Simulation summary

HISS gives the ($\mathrm{Ta_{Hf}}$–$\mathrm{N_{O}}$) defect complex in monoclinic HfO$_{2}$ (P2$_{1}$/c, No. 14) (4-fold Hf-coordinated O site, mean distance 2.20 Å, total magnetic moment 1 μB for q = +1 and 0 μB for q = 0, metastable configuration for q = +1) (remark: one charge is never the lowest (negative U); such barriers missed their lab check, and real ones can be far lower) a classical barrier for electron capture at charge state +1 (configuration-coordinate diagram) of 2.01 eV and a Marcus electron-capture barrier, q = +1 of 2.09 eV.